Calculated properties

We ran r2SCAN+D3(BJ) on ordered Ge0.25Si0.75O2 (space group C2/m) (remark: without LO-TO splitting) and found that its maximum zone-center phonon frequency (no LO-TO splitting) is 940 cm-1.
We ran PBE on WMoO6 (space group Amm2) (remark: without LO-TO splitting) and found that its maximum zone-center phonon frequency (no LO-TO splitting) is 944 cm-1.
When WS3 (space group Pm-3m) (+3% isotropic strain within the (001) plane) is calculated with GFN1-xTB (tight binding) (remark: without LO-TO splitting), the maximum zone-center phonon frequency (no LO-TO splitting) is 435 cm-1.
When Be5CdO6 (space group Cm) is calculated with MACE-MPA-0 (machine-learned potential) (remark: without LO-TO splitting), the maximum zone-center phonon frequency (no LO-TO splitting) is 945 cm-1.
When BaMg2Al2 (space group Cm) is calculated with PET-OMat-S (machine-learned potential) (remark: without LO-TO splitting), the maximum zone-center phonon frequency (no LO-TO splitting) is 320 cm-1.
When In2PAs (space group P-4m2) is calculated with PET-OMAD-S (machine-learned potential) (remark: without LO-TO splitting), the maximum zone-center phonon frequency (no LO-TO splitting) is 297 cm-1.
When InTe (space group R3m) is calculated with LDA (remark: without LO-TO splitting), the maximum zone-center phonon frequency (no LO-TO splitting) is 205 cm-1.
When KLaZr2O6 (space group P4/mmm) is calculated with PBE (remark: without LO-TO splitting), the maximum zone-center phonon frequency (no LO-TO splitting) is 730 cm-1.